Compound; System; Method; Remark; Smallest bond length d(C–F) [Å]; Distance from C to its farthest bonded F neighbor [Å]; Internuclear distance of the carbon-carbon bond [Å]; Adsorbate–surface C–Ge bond length [Å]; Vertical distance above the highest heavy atom of the adsorbate-free surface [Å]
bare Si0.5Ge0.5(100), with buckled dimers (p(2×2)); C atom (bonded to 2 F and C, and to Ge of the surface) of intact adsorbed hexafluorobutadiene, coverage 0.82 per nm²; r2SCAN+rVV10; one random arrangement of the alloy; 1.36; 1.38; 1.50; 2.02; 1.5